First-principles data

an O vacancy with added 2 H near the interface of SiO2 on the polar faces of 4H-SiC (model 3) (0.8 Å into the amorphous SiO2 from interface 1, the Si face, (0001), of 4H-SiC against SiO2) was studied in r2SCAN (remark: one site in one model; shallow levels aren't counted), where its stable charge state q at E$_{F}$ = E$_{V}$ (4H-SiC) equals 2 e and its q at E$_{F}$ = E$_{CBM}$ (4H-SiC) equals 0.00 e.